Simulation summary

Within DFT-r2SCAN, substitutional Ti on the B site (Ti_B) in zinc-blende BP (F-43m, No. 216) (q = +1, Ti displaced from the lattice site after relaxation) is found to have a length of each of the 3 shortest Ti–P contacts, counting neighbors of Ti and of its unrelaxed position of 2.23 Å, a longitudinal force constant between Ti and each of the 3 nearest P atoms neighboring it or its starting site of 16.1 eV/Å², a length of each of the 3 shortest Ti–B contacts, counting neighbors of Ti and of its unrelaxed position of 2.60 Å, a longitudinal force constant between Ti and each of the 3 nearest B atoms neighboring it or its starting site of 1.3 eV/Å², a d(Ti–P) for the 4th closest P atom among the neighbours of Ti and of its initial site of 2.64 Å and a k_stretch(Ti–P) for the 4th closest P to Ti among those adjacent to it or to its initial site of 3.1 eV/Å².